Computed values

orthorhombic RhNi₃ (Pmmn) by PET-OMat-S (machine-learned potential) -> mean atomic volume 12 Å³/atom
tetragonal ZrPd₆In (P4/mmm) by HSE12 -> mean atomic volume 16 Å³/atom
monoclinic WHfTeS₃ (Cm) by rVV10 -> mean atomic volume 23 Å³/atom
orthorhombic In₃GaAs₄ (Amm2) by DFT (r2SCAN) -> mean atomic volume 28 Å³/atom
tetragonal Au₈Sn (I4/mmm) by DFT (r2SCAN) -> mean atomic volume 18 Å³/atom
ZrSe (Cmcm) by DFT (r2SCAN) -> mean atomic volume 20 Å³/atom
tetragonal Ba₄PBiO (I4mm) by DFT-PBEsol -> mean atomic volume 34 Å³/atom
Ti5C4O (Immm) by SevenNet-l3i5 (machine-learned potential) -> mean atomic volume 10 Å³/atom
orthorhombic HfTi₂SiO₈ (Cmm2) by DFT (r2SCAN) -> mean atomic volume 10 Å³/atom
trigonal ScTlGeBr₆ (P312) by DFT (r2SCAN) -> mean atomic volume 35 Å³/atom
monoclinic Cs₂KRbSe₆ (Cm) by DFT-PBEsol -> mean atomic volume 33 Å³/atom
hexagonal MoRu₃ (P6₃/mmc) by MS0 -> mean atomic volume 14 Å³/atom